DFT results

Task: estimate the r²SCAN+rVV10 result for C8H10Cl2MnN4O2 (C2/c).
Answer: elastic constant C46 -1.9 GPa

In the lab, ErCl3 (C2/m) shows a density of 3.77 g/cm³ (monoclinic, 298 K, X-ray density).
Q: What does r²SCAN+rVV10 give for ErCl3 (C2/m)?
A: The shear modulus μ is 7.0 GPa, the Young's modulus is 17.9 GPa, the Poisson's ratio ν is 0.28, the density ρ is 3.92 g/cm^3, the bulk modulus (K) is 12.6 GPa and the universal elastic anisotropy (AU) is 0.93.